DFT results

optB88-vdW run on Sr2CN2F2 [P-3m1], -0.5% uniaxial strain along [1-100] finished: energy relative to the unstrained cell = 0.091 meV/atom, uniaxial stress, positive in tension = -0.355 GPa
PET-MAD-S 1.6 (machine-learned potential) run on CaHfN2 [R-3m] finished: formation energy = -1.85 eV per atom
r2SCAN+D4 run on ordered Mg0.5Cd0.5At2 [I41/a] finished: energy of mixing from MgAt2 and CdAt2 in the P42/nmc structure = 0.449 meV/atom
DFT-r2SCAN run on Ti2WPd [P4/mmm] finished: density = 10.21 g/cm³, mean distance to the nearest neighbour = 2.716 Å, lattice constant a = 3.167 Å, lattice constant c = 6.263 Å, mean distance from the W site to its 8 nearest neighbours = 2.700 Å